Calculated properties

Fm-3m Be2C(111) on F-43m InP(111)A, fit 2 by r2SCAN+rVV10 with HSE06 band edges => valence band step from InP to Be2C 0.220 eV, conduction band step from InP to Be2C 0.747 eV
tetragonal Ba2ZrO4(001)/cubic InSb(100) interface by r2SCAN+rVV10 with HSE06 band edges => valence band step from InSb to Ba2ZrO4 -2.79 eV, conduction band step from InSb to Ba2ZrO4 1.73 eV
orthorhombic GeSe(100)/orthorhombic Ag2BaSnSe4(001) interface by r2SCAN+rVV10 with HSE06 band edges => valence band step from Ag2BaSnSe4 to GeSe -0.248 eV, conduction band step from Ag2BaSnSe4 to GeSe 0.211 eV
orthorhombic CaZrO3(010)/cubic GaP(110) interface by r2SCAN+rVV10 with HSE06 band edges => valence band step from GaP to CaZrO3 -3.13 eV, conduction band step from GaP to CaZrO3 0.286 eV
P3121 GeO2(01-11) on Fd-3m C(110), fit 2 by r2SCAN+rVV10 with HSE06 band edges => valence band step from C to GeO2 -1.97 eV, conduction band step from C to GeO2 -1.84 eV
tetragonal AlInP2(100) [zincblende (110)]/rhombohedral LiRhO2(10-14) interface by r2SCAN+rVV10 with HSE06 band edges => valence band step from LiRhO2 to AlInP2 0.344 eV, conduction band step from LiRhO2 to AlInP2 -0.851 eV
pyrochlore La2Zr2O7(110)/antiperovskite K3AuO(110) interface by r2SCAN+rVV10 with HSE06 band edges => valence band step from K3AuO to La2Zr2O7 -2.97 eV, conduction band step from K3AuO to La2Zr2O7 1.17 eV
columbite CaNb2O6(100)/tetragonal CuBSe2(101) interface by r2SCAN+rVV10 with HSE06 band edges => valence band step from CuBSe2 to CaNb2O6 -2.95 eV, conduction band step from CuBSe2 to CaNb2O6 -0.0128 eV
R-3m B(01-12) on F-43m LiZnN(110), fit 2 by r2SCAN+rVV10 with HSE06 band edges => valence band step from LiZnN to B 0.979 eV, conduction band step from LiZnN to B 1.13 eV
Pnma GdGaO3(100) on Fm-3m MgS(100) by r2SCAN+rVV10 with HSE06 band edges (remark: 4f levels left out) => valence band step from MgS to GdGaO3 -1.98 eV, conduction band step from MgS to GdGaO3 0.00479 eV
cubic GaAs(110)/ferroelectric orthorhombic HfO2(110) interface by r2SCAN+rVV10 with HSE06 band edges => valence band step from HfO2 to GaAs 3.74 eV, conduction band step from HfO2 to GaAs -0.994 eV [lab value: the interface of GaAs with HfO2: valence band offset 2.1 eV (GaAs's edge is the higher); the interface of HfO2 with GaAs: conduction band offset 1.9 eV (in size)]
zircon-type NbBO4(110)/orthorhombic TlI(111) interface, coincidence cell 3 by r2SCAN+rVV10 with HSE06 band edges => valence band step from TlI to NbBO4 -3.32 eV, conduction band step from TlI to NbBO4 -1.26 eV